First-principles data

1. wurtzite ZnO alloyed with Mg at 33.3% of the cation sites, (0001) epitaxial film, biaxial strain of +1%, alloy modelled by one Zn32Mg16O48 SQS, spatially uniform P reversal passing through hexagonal BN-like layers: r2SCAN meta-GGA (remark: the same calculation in r2SCAN+rVV10 missed its lab check; real films switch at far lower fields) intrinsic switching field from the maximum slope of the energy path, forward 19.3 MV/cm, Ec (intrinsic, max. path slope, backward) 19.2 MV/cm
2. gas-phase reaction Ir(acac)(CO)2 → Ir(CO)2 + acac, acac: acetylacetonate: PBE0-D3(BJ) (remark: not checked against measurements; spin-orbit coupling is treated only roughly) molar reaction enthalpy at 298 K 432.6 kJ mol⁻¹, ΔS_reaction (T = 298 K, P = 1 bar) 209 J/(mol K)
3. diamond cubic silicon, complex of a nitrogen interstitial defect and nitrogen on a lattice site, charge-state-specific ground-state geometry: DD-r2SCAN lowest principal value of the force dipole tensor at defect charge q = 0 (positive when it dilates the crystal) -22.4 eV, second-largest principal component of the elastic dipole tensor for charge state 0 (positive if the defect expands the lattice) -9.4 eV, largest principal value of the elastic dipole tensor in charge state 0 (positive for lattice expansion) -5.1 eV
4. Al at the Σ13 (510)[001] symmetric tilt grain boundary in fcc Cu, substituting on the most open Cu site, one solute atom per 0.98 nm²: r2SCAN meta-GGA (remark: this method missed its lab check) energy of the segregated solute minus that of the solute on a substitutional site in bulk Cu -0.18 eV
5. gaseous RhH(PF3)⁺, cation of: hydrido(trifluorophosphine)rhodium: ωB97M-V//ωB97X-D3(BJ) spin multiplicity of the lowest electronic state 2
6. amorphous WO3 surface bearing 4.1 OH groups per square nanometer, a model of the native oxide on W metal, reaction O-H* + MoO2Cl2 → O-MoO2Cl* + HCl at a full inhibitor layer of bis(dimethylamino)dimethylsilane (bound by SiMe2(NMe2)2 + 2 H* → SiC4H13N* + C2H7N; 2.0 per nm²), less one molecule per cell,, in-plane cell area 1.46 nm², pressure of the gas 10 Pa: transition-state theory on r2SCAN+rVV10 (remark: not checked against measurements; one patch of a glass that a learned potential made; with estimated vibrations) activation energy from the local Arrhenius slope for gaseous product desorption at 400 °C 0.46 eV, log10(A_des / s⁻¹) for the gaseous product at 400 °C 15.7, log10 of the rate coefficient for desorption of the gaseous product in s⁻¹ at 400 °C 12.3
7. neutral Li atom interacting with a neutral In atom in vacuum, energies in the center-of-mass system, classical scattering by the repulsive branch of the lowest state identified: scalar-relativistic ωB97M-V (remark: not checked against measurements) diffusion cross section at 100 eV 2.17 Å², diffusion cross section at 300 eV 1.12 Å², diffusion cross section at 1000 eV 0.472 Å², diffusion cross section at 3000 eV 0.189 Å²
8. substitutional chlorine impurity (Cl_O) in amorphous In-Ga-Zn-O of composition In:Ga:Zn = 1:3:6, at an O position whose bonds to Zn were 1.93, 1.98, 2.00 and 2.11 Å long before the defect was created: DD-PBE0 (remark: a learned potential made the glass; not checked against measurements; one site in one model) (+/-) thermodynamic transition level below the conduction band edge -0.54 eV